Q: What does r2SCAN+rVV10 give for the (001) surface plane of tetragonal MgHg3S4 (space group I-42m)?
A: The surface energy is 0.34 J m-2.

Q: What does r2SCAN give for orthorhombic Sr3NdMn2O8 (space group Amm2) (remark: 4f moments left out; the magnetic order is undecided)?
A: The maximum on-site magnetic moment is 2.97 μB, the magnetisation μ0M is 0.45 T, the absolute spin polarisation at the Fermi level is 100 % and the energy advantage of parallel spin alignment over the best alternative arrangement is 2 meV per magnetic atom.

Task: estimate the r2SCAN+rVV10 result for a neutral Zn-site vacancy in orthorhombic RbZnScTe3 (space group Cmcm) (Zn-rich).
Answer: E_form 2.13 eV

Q: What does r2SCAN+U give for triclinic Ba7RhTi20O36 (space group P1)?
A: The maximum on-site magnetic moment is 1.47 μB, the magnetisation μ0M is 0.04 T and the energy advantage of parallel spin alignment over the best alternative arrangement is -49 meV per magnetic atom.

Task: estimate the r2SCAN+rVV10 result for triclinic Cs4Sm4Si4OS15 (space group P1) (non-spin-polarized).
Answer: mean atomic volume 26.4 A^3/atom

Task: estimate the r2SCAN (on a learned potential's structures, which DFT didn't relax again where its forces were small, with any size correction from that potential's own relaxations) result for tetragonal BiInO4 (space group I4_1md) (ion: Cu, by: interstitial, directions: 1).
Answer: lowest energy barrier for long-range migration of interstitial Cu 0.191 eV

Q: What does PBEsol give for the (102) surface plane of orthorhombic HfPtZn (space group Pnma)?
A: The work function φ is 3.91 eV.

Task: estimate the r2SCAN result for In2AlN3 (space group Cmc21).
Answer: D_calc 6.08 g/cm3, energy above the convex hull of competing phases 12 meV atom⁻¹ and atomization energy per atom 4.39 eV atom⁻¹

Task: estimate the r2SCAN result for the (110) surface plane of monoclinic Ta6S.
Answer: work function φ 4.02 eV

Q: What does r2SCAN give for tetragonal CaIrP (space group I4_1md)?
A: The bulk elastic modulus is 124 GPa.

Q: What does r2SCAN+rVV10 give for the (110) surface of SiF4 (space group I-43m)?
A: The ionisation energy is 11.01 eV.

Q: What does rev-vdW-DF2 give for cubic Ne63Ag (space group Fm-3m) (remark: the magnetic order is undecided)?
A: The maximum on-site magnetic moment is 0.51 μB and the magnetisation μ0M is 0.01 T.

Task: estimate the r2SCAN result for the (001) surface plane of tetragonal ScTiAs2 (space group P4/mmm).
Answer: surface energy 0.70 J m-2

Task: estimate the r2SCAN+U result for the (010) surface plane of triclinic FeVMoO7 (space group P-1).
Answer: ΔE_ads(H2O) at a metal/metalloid cation site -0.70 eV, ΔE_ads(NH3) at a metal/metalloid cation site -1.02 eV and adsorption energy difference (H2O minus NH3) at a metal or metalloid cation site 0.32 eV

Task: estimate the r2SCAN result for LuY2O2Se2Br (space group I4mm).
Answer: mean atomic volume 21.2 A^3/atom

Q: What does HSE06 give for tetragonal In2SeS2 (space group I4_1md)?
A: The mean atomic volume is 31.7 A^3/atom.